Simulation summary

Cr30P19U2 (#174) by DFT (r2SCAN) → band centre from the Fermi level (filled shells, P 3p) -4.74 eV
Cu2S3SeTl2 (#5) by DFT (r2SCAN) → band centre from the Fermi level (filled shells, Se 4p) -3.43 eV, electrons per atom (filled shells, S 3p) 4.7, band centre from the Fermi level (filled shells, S 3p) -3.87 eV